Computed values

Al(CH3)3 adsorbed on Al/Ni-terminated NiAl(110) precovered with 3.0 ethylcyclopentadienyl groups per square nanometre, in-plane cell area 1.64 nm² by rev-vdW-DF2 (remark: it may split as it lands) => longest Al-C bond length within the adsorbate 2.00 Å